{"compound": "tetragonal ordered Cd0.8Zn0.2Se", "space_group": "No. 82", "system": "point defect V_Se^{×}", "method": "DFT-HSE06", "change of the net moment by a vacancy [μB]": 0.00}